Calculated properties

With r²SCAN, we obtain for Mg8Ni2Pt (C2/m, no. 12) a real part ε1 of the complex permittivity for 633 nm light of -10 and an ε2 at 633 nm of 21.

With r²SCAN, we obtain for TiRuPdAl (P4mm, no. 99) a real part ε1 of the complex permittivity for 633 nm light of 8.7 and an ε2 at 633 nm of 19.

With r²SCAN, we obtain for AlTeS2 (R-3m, no. 166) a real part ε1 of the complex permittivity for 633 nm light of 3.9 and an ε2 at 633 nm of 5.4.

With r²SCAN, we obtain for Nb4PtC2 (Cmcm, no. 63) a real part ε1 of the complex permittivity for 633 nm light of -2.6 and an ε2 at 633 nm of 23.

With r²SCAN, we obtain for ScCrZn4 (F-43m, no. 216) a real part ε1 of the complex permittivity for 633 nm light of 1.3 and an ε2 at 633 nm of 31.

Calculations on Mg2Ag4ZnGa2 (C2/m, no. 12) with r²SCAN yield a real part ε1 of the complex permittivity for 633 nm light of -23 and an ε2 at 633 nm of 17.

Calculations on YMg2Au3 (P-3m1, no. 164) with r²SCAN yield a real part ε1 of the complex permittivity for 633 nm light of -14 and an ε2 at 633 nm of 9.0.

With r²SCAN, we obtain for RhPtGa3 (Immm, no. 71) a real part ε1 of the complex permittivity for 633 nm light of -4.5 and an ε2 at 633 nm of 18.

Calculations on SrCa2Ni (Cmcm, no. 63) with r²SCAN+rVV10 yield a real part ε1 of the complex permittivity for 633 nm light of -8.6 and an ε2 at 633 nm of 12.

With r²SCAN+rVV10, we obtain for La4SiPBr2 (P2/m, no. 10) a real part ε1 of the complex permittivity for 633 nm light of 2.7 and an ε2 at 633 nm of 4.4.

Calculations on LaAcTh2As4 (P2/m, no. 10) with r²SCAN+rVV10 yield a real part ε1 of the complex permittivity for 633 nm light of 9.1 and an ε2 at 633 nm of 3.7.

Calculations on Ca2PdCu3Sb4 (P-4m2, no. 115) with r²SCAN yield a real part ε1 of the complex permittivity for 633 nm light of 6.1 and an ε2 at 633 nm of 7.0.

Calculations on BiPd2O4 (P-1, no. 2) with r²SCAN yield a real part ε1 of the complex permittivity for 633 nm light of 11 and an ε2 at 633 nm of 6.9.

Calculations on tricopper silicide (C2/m, no. 12) with r²SCAN yield a real part ε1 of the complex permittivity for 633 nm light of -9.3 and an ε2 at 633 nm of 19.

With r²SCAN, we obtain for Ti2Fe3Zn (P63/mmc, no. 194) a real part ε1 of the complex permittivity for 633 nm light of -0.91 and an ε2 at 633 nm of 26.

With r²SCAN, we obtain for In2Rh2O7 (Fd-3m, no. 227) a real part ε1 of the complex permittivity for 633 nm light of 6.6 and an ε2 at 633 nm of 1.3.

With r²SCAN, we obtain for SmCuSn (P63/mmc) a real part ε1 of the complex permittivity for 633 nm light of -3.5 and an ε2 at 633 nm of 12.

With r²SCAN, we obtain for YAg2Al2 (P4/nmm) a real part ε1 of the complex permittivity for 633 nm light of -5.3 and an ε2 at 633 nm of 8.1.

Calculations on ScHf2Al2 (P4/mbm) with r²SCAN yield a real part ε1 of the complex permittivity for 633 nm light of -0.14 and an ε2 at 633 nm of 12.

With r²SCAN, we obtain for Sr2MgPtO6 (R-3, no. 148) a real part ε1 of the complex permittivity for 633 nm light of 1.1 and an ε2 at 633 nm of 1.6.

With r²SCAN, we obtain for Zr2AgSn (P4/mmm, no. 123) a real part ε1 of the complex permittivity for 633 nm light of 0.76 and an ε2 at 633 nm of 12.

Calculations on CaCu2Zn3 (P6/mmm, no. 191) with r²SCAN yield a real part ε1 of the complex permittivity for 633 nm light of -15 and an ε2 at 633 nm of 7.8.

Calculations on Sr3Ge5 (P-62m, no. 189) with r²SCAN yield a real part ε1 of the complex permittivity for 633 nm light of 9.1 and an ε2 at 633 nm of 21.

Calculations on ScZn2 (Imma, no. 74) with r²SCAN yield a real part ε1 of the complex permittivity for 633 nm light of -6.5 and an ε2 at 633 nm of 12.

With r²SCAN, we obtain for TaNb6Ir (Cmmm, no. 65) a real part ε1 of the complex permittivity for 633 nm light of -10 and an ε2 at 633 nm of 29.

With r²SCAN, we obtain for Pt6CuAl5 (Immm, no. 71) a real part ε1 of the complex permittivity for 633 nm light of -1.5 and an ε2 at 633 nm of 9.0.

With r²SCAN, we obtain for Ca6Ag5In (Cmmm, no. 65) a real part ε1 of the complex permittivity for 633 nm light of -7.0 and an ε2 at 633 nm of 6.2.

With r²SCAN, we obtain for YOsPO (P4/nmm) a real part ε1 of the complex permittivity for 633 nm light of 14 and an ε2 at 633 nm of 10.

Calculations on CaZr2Ir2 (I4/mmm, no. 139) with r²SCAN yield a real part ε1 of the complex permittivity for 633 nm light of 4.4 and an ε2 at 633 nm of 12.

Calculations on Sc4SiS2 (Cmcm, no. 63) with r²SCAN yield a real part ε1 of the complex permittivity for 633 nm light of 3.4 and an ε2 at 633 nm of 11.

With r²SCAN, we obtain for ZrNi2Pd (P4/mmm, no. 123) a real part ε1 of the complex permittivity for 633 nm light of 16 and an ε2 at 633 nm of 52.

Calculations on Ti4Sb3 (I-43d) with r²SCAN yield a real part ε1 of the complex permittivity for 633 nm light of 2.4 and an ε2 at 633 nm of 15.